Simulation summary

r2SCAN+rVV10 gives wurtzite AlN with Y on 8.33% of the cation sites ((0001) film at +1% biaxial strain, one quasi-random Al44Y4N48 cell) (remark: this method missed its lab check) a high-frequency dielectric constant perpendicular to the c axis of 4.48 and a high-frequency dielectric constant parallel to the c axis of 4.63.
r2SCAN+rVV10 gives wurtzite AlN co-doped with Mg (16.7% of cation sites) and Ti (16.7% of cation sites) ((0001) film, in-plane biaxial strain +1%, a single quasi-random Al32Mg8Ti8N48 configuration) (remark: this method missed its lab check) a high-frequency dielectric constant perpendicular to the c axis of 4.97 and a high-frequency dielectric constant parallel to the c axis of 5.30.